DFT results

hexagonal ZnO in P63mc, (0001) lamella of four cubic-stacked layers, both faces together, repeated every 52 Å; HSE06 on r²SCAN geometries (remark: not checked against measurements); calculated bandgap narrowing 0.154 eV; ΔE_v relative to the perfect crystal 0.085 eV; conduction-band-edge shift with respect to the defect-free crystal, ΔE_CBM -0.069 eV; calculated E_g without the fault 2.544 eV
bare Cu(111) versus amorphous SiO2 with 4.1 F per nm², initial uptake of HfCl4 with no inhibitor, precursor at 10 Pa; transition-state theory on r²SCAN+rVV10 (no better than guessing on published processes) (remark: this method missed its lab check on sticking probabilities; first steps on ideal surfaces, not a film's selectivity; one patch of a glass that a learned potential made; the limits are for a further step that takes 1 s or no time; the slab has a lower form; this approach missed its lab check on selectivity); lower limit of log10 of the uptake rate on Cu(111) over that on fluorinated SiO2 (150 °C) 6.7; lower limit of log10 of the uptake rate on Cu(111) over that on fluorinated SiO2 (250 °C) 3.1; lower limit of log10 of the uptake rate on Cu(111) over that on fluorinated SiO2 (350 °C) 0.7; upper limit of log10 of the uptake rate on Cu(111) over that on fluorinated SiO2 (150 °C) 12.4; upper limit of log10 of the uptake rate on Cu(111) over that on fluorinated SiO2 (250 °C) 12.9; upper limit of log10 of the uptake rate on Cu(111) over that on fluorinated SiO2 (350 °C) 13.6